Calculated properties

Within r2SCAN+rVV10, the (110) surface of monoclinic InVO4 (space group C2/m) is found to have a CBM depth below vacuum (semi-local functional) of 3.76 eV and an ionisation energy I at the semilocal level of 7.10 eV.
Within r2SCAN+rVV10, a (0 1 0)-oriented surface of monoclinic AlGeAsO6 (space group #7) (remark: about 0.6 eV less on a face of like energy) is found to have a CBM depth below vacuum (semi-local functional) of 6.42 eV and an ionisation energy I at the semilocal level of 8.62 eV.